{"formula": "hexagonal Pb3Si3N8", "sg": "#174", "xc": "PET-OMAD-S (machine-learned potential)", "min. optical phonon freq. at Γ (imag. as negative) [cm-1]": -139.0}